Calculated properties

## AsP3O4F4 [P1]
optB86b-vdW results
remark: doubtful: it includes the strain energy of another functional's geometry
energy of mixing from AsOF and POF in the Cc structure: -2.520 meV/atom